First-principles data

WC run on HfSiGe2 (Amm2) finished: density of states within about 0.2 eV of the Fermi level = 0.468 states/eV per atom
HSE06 hybrid DFT run on Ni2In3 (P-3m1), +2.4% [0001] uniaxial strain finished: density of states within about 0.2 eV of the Fermi level = 0.253 states/eV per atom